PBEsol on HSE06 geometries gives an N vacancy (charge +1; 4.0 Å into the amorphous Si3N4 from the interface at the N face (000-1) of GaN; nearest its centre are Si at 1.3 Å, N at 2.1 Å and Si at 2.1 Å) in a stack of Si3N4 on polar-face GaN (remark: atoms' shifts narrowly missed their lab check; one small model of the interface) a defect-induced initial-state N 1s CLS of a single atom at 2.7 Å from the centre of the defect of 0.63 eV, a defect-induced initial-state N 1s CLS of a single atom at 2.8 Å from the centre of the defect of 0.59 eV, a defect-induced N 1s XPS binding energy shift in the initial-state approximation, averaged over the 2 atoms forming the lower-valued of 2 sets located 3.0 Å from the center of the defect of 0.39 eV, a defect-induced initial-state N 1s binding-energy shift for one atom 3.0 Å from the defect center (higher-valued of 2 site types at that distance) of 0.48 eV, a defect-induced initial-state Si 2p CLS of a single atom at 3.0 Å from the centre of the defect of 0.80 eV and a defect-induced initial-state Si 2p CLS of a single atom at 3.1 Å from the centre of the defect of 0.40 eV.
PBEsol on HSE06 geometries predicts that a Ga vacancy (charge +3; 3.4 Å into the GaN from the interface at the Ga face (0001) of GaN; nearest its centre are N at 0.6 Å, N at 1.7 Å and N at 1.7 Å) in a stack of Al2O3 on GaN(0001) (remark: atoms' shifts narrowly missed their lab check; one small model of the interface; the glass has partly ordered; includes a wider rearrangement of the stack; atoms move off their sites) has a defect-induced initial-state N 1s CLS of a single atom at 3.4 Å from the centre of the defect of 0.44 eV and a defect-induced initial-state Ga 2p CLS of a single atom at 3.4 Å from the centre of the defect of 0.88 eV.